formula	space group	system	method	remark	¹⁷O principal hyperfine coupling constant (smallest in magnitude) [MHz]	¹⁷O HFC principal value Aii (second largest in magnitude) [MHz]	largest-magnitude principal value of the ¹⁷O hyperfine tensor [MHz]	core correction A1c to the ¹⁷O Fermi-contact hyperfine coupling [MHz]
alpha-quartz SiO2	P3221	tin–copper complex (Sn_Si–Cu_i), charge 0, spin 1/2, about C1 symmetry, nucleus: O with 2 Si at 1.61 to 1.62 Å, 3.2 Å from the atom with the most spin	hybrid DFT (HSE06)	this charge is never the stable one	-30.0	-30.0	-40.8	2.19
monoclinic HfO2	P21/c	Ba on Hf's site next to interstitial Cu, charge 0, spin 1/2, about C1 symmetry, nucleus: O with 1 Cu at 1.90 Å, 2 Hf at 2.02 to 2.13 Å and 1 Ba at 2.46 Å, 1.9 Å from the atom with the most spin	hybrid DFT (HSE06)	-	-25.0	-25.1	-71.1	12.1
alpha-Al2O3	R-3c	rhenium atom occupying an aluminum lattice site (Re_Al), charge +1, spin 3/2, about C3 symmetry, nucleus: O with 4 Al at 1.82 to 1.98 Å, 3.85 Å from the atom with the most spin, mean of 3 alike	hybrid DFT (HSE06)	-	-0.79	-0.84	-1.79	0.11
ZrSiO4	I41/amd	fluorine–lanthanum complex (F_O–La_Zr), charge +1, spin 1/2, about C1 symmetry, nucleus: O with 1 Si at 1.66 Å and 2 Zr at 2.21 to 2.30 Å, 2.26 Å from the atom with the most spin	hybrid DFT (HSE06)	the defect's images may have set the spin's place	2.99	4.49	-170	49.1
wurtzite ZnO	P63mc	rhodium atom occupying a zinc lattice site (Rh_Zn), charge +2, spin 1/2, about Cs symmetry, nucleus: O with 1 Rh at 1.93 Å and 3 Zn at 2.00 to 2.09 Å, 1.93 Å from the atom with the most spin, mean of 2 alike	hybrid DFT (HSE06)	-	-10.2	-13.7	-81.3	18.0
c-In2O3	-	iridium atom occupying an indium lattice site (Ir_In), charge +1, spin 1/2, on the In site with 6 O at a mean 2.18 Å, about Ci symmetry, nucleus: O with 1 Ir at 2.00 Å and 3 In at 2.22 to 2.29 Å, 2.0 Å from the atom with the most spin, mean of 2 alike	hybrid DFT (HSE06)	-	4.45	6.91	-25.1	6.94
alpha-quartz GeO2	P3121	aluminum atom occupying a germanium lattice site (Al_Ge), charge +1, spin 1, about C2 symmetry, nucleus: O with 1 Al at 1.84 Å and 1 Ge at 1.86 Å, with the most spin, mean of 2 alike	hybrid DFT (HSE06)	-	38.3	40.3	-154	54.5
monoclinic ZrO2	P21/c	lithium atom occupying a zirconium lattice site (Li_Zr), charge -2, spin 1/2, about C1 symmetry, nucleus: O with 3 Zr at 2.05 to 2.20 Å, 2.72 Å from the atom with the most spin	hybrid DFT (HSE06)	this charge is never the stable one	-2.51	-2.87	-24.8	6.08
HfSiO4	I41/amd	Ti on Hf's site next to a vacancy of O, charge +1, spin 1/2, about Cs symmetry, nucleus: O with 1 Si at 1.65 Å, 1 Hf at 2.19 Å and 1 Ti at 2.19 Å, 2.19 Å from the atom with the most spin	hybrid DFT (HSE06)	-	2.79	6.47	7.07	0.02
bixbyite Y2O3	-	silicon–zirconium complex (Si_Y–Zr_Y), charge +1, spin 1/2, on the Y site with 6 O at a mean 2.28 Å and the Y site with 6 O at a mean 2.28 Å, about C1 symmetry, nucleus: O with 3 Y at 2.25 to 2.28 Å and 1 Zr at 2.27 Å, 2.27 Å from the atom with the most spin	hybrid DFT (HSE06)	this charge is never the stable one	-7.87	-8.26	-21.4	2.76
rutile SnO2	P42/mnm	Mo on Sn's site, charge +1, spin 1/2, about D2h symmetry, nucleus: O with 3 Sn at 2.06 Å, 3.61 Å from the atom with the most spin, mean of 4 alike	hybrid DFT (HSE06)	-	-0.46	-1.03	-1.20	0.01
HfZrO4	Pc	chromium atom occupying a hafnium lattice site (Cr_Hf), polar orthorhombic phase, Hf and Zr in alternate (001) planes, charge -2, spin 2, about C1 symmetry, nucleus: O with 1 Hf at 2.01 Å, 1 Cr at 2.09 Å and 1 Zr at 2.11 Å, 2.09 Å from the atom with the most spin	hybrid DFT (HSE06)	-	1.08	1.46	2.33	-0.19